Simulation summary

compound, case, method, remark, result
theta-Al₂O₃, "interstitial chlorine (Clᵢ) diffusion, path: the lowest for long-range travel along one line, charge +1", r2SCAN, a rival form or path lies close; not checked against measurements, activation volume for migration (positive when the barrier increases with pressure) -1.0 Å3; strain derivative of the migration barrier for biaxial strain in the (001) plane (tensile positive) 31 meV/%; strain coefficient of the migration energy under uniaxial tension along [100] -91 meV/%
ZB InP, "interstitial tin (Snᵢ) diffusion, path: the lowest for long-range travel, charge 0", r2SCAN, a rival form or path lies close; this method missed its lab check, "activation volume for migration (positive when the barrier increases with pressure) 0.1 Å3; lowest slope of migration energy vs. tensile biaxial strain in the (001) plane among hop orientations -43 meV/%; highest slope of migration energy vs. tensile biaxial strain in the (001) plane among hop orientations 21 meV/%; minimum strain derivative of the migration barrier over orientations, uniaxial stress along [110] (tensile strain positive) -41 meV/%; upper limit over orientations of the slope of hopping barrier versus tensile strain, uniaxial loading along [110] 10 meV/%"
rutile GeO₂, "interstitial copper (Cuᵢ) diffusion, path: the lowest for long-range travel along one line, charge +1", PBEsol, a rival form or path lies close; not checked against measurements, "activation volume for migration (positive when the barrier increases with pressure) 1.2 Å3; strain derivative of the migration barrier for biaxial strain in the (001) plane (tensile positive) -40 meV/%; minimum strain derivative of the migration barrier over orientations, uniaxial stress along [100] (tensile strain positive) -43 meV/%; upper limit over orientations of the slope of hopping barrier versus tensile strain, uniaxial loading along [100] 23 meV/%"